First-principles data

Task: estimate the GAM result for TiSiO₄ in P6₃mc (remark: doubtful).
Answer: harmonic mean of the directional hole effective masses 1.919 mₑ